1. WMoO6 (space group C2/m, monoclinic): PBE (remark: doubtful: the gap is so narrow that the bands may be inverted) hole mass (harmonic mean over directions) 1.892 m_e
2. AlBNAs (space group P-6m2, hexagonal), biaxial ε_∥ = +1%, (0001) plane: PBE+D3(BJ) hole mass (harmonic mean over directions) 1.012 m_e, energy relative to the unstrained cell 4.928 meV/atom, mean in-plane stress, positive in tension 5.148 GPa
3. WMo3S8 (space group P-6m2, hexagonal), +1% (0001) biaxial strain, out-of-plane dimension fixed: PBE+D3(BJ) hole mass (harmonic mean over directions) 0.681 m_e, energy relative to the unstrained cell 2.845 meV/atom, mean in-plane stress, positive in tension 2.810 GPa
4. rorisite (CaFCl) (space group P4/nmm): revPBE (remark: doubtful) hole mass (harmonic mean over directions) 6.603 m_e
5. spinel CdIn2O4 (space group Fd-3m), +2.25% biaxial strain in the (110) plane: PBEsol (remark: doubtful) hole mass (harmonic mean over directions) 2.209 m_e
6. wurtzite AlN (space group P63mc, hexagonal), -2.4% [11-20] uniaxial strain, lateral dimensions fixed: r2SCAN+D3(BJ) hole mass (harmonic mean over directions) 0.757 m_e
7. Al2GeSiO7 (space group Cm, monoclinic): PBE (remark: doubtful) hole mass (harmonic mean over directions) 1.939 m_e
8. SnGe3SeTe3 (space group Cm, monoclinic), biaxial ε_∥ = +1%, (001) plane: AM05 hole mass (harmonic mean over directions) 0.268 m_e
9. Li2TaNbO6 (space group R-3): rSCAN hole mass (harmonic mean over directions) 1.723 m_e
10. Sc2GeSnO7 (space group Cm): mBJ (remark: doubtful) hole mass (harmonic mean over directions) 6.258 m_e
11. Sc2SeTe2, sheet, +2.4% uniaxial strain in its plane, at right angles to a shortest lattice vector, other dimensions held: PBE hole mass (harmonic mean over directions) 0.196 m_e, energy relative to the unstrained cell 3.150 meV/atom, uniaxial stress, positive in tension 1.661 N/m
12. Ba4PbSn5O15 (space group P4/mmm, tetragonal): PBE (remark: doubtful) hole mass (harmonic mean over directions) 1.694 m_e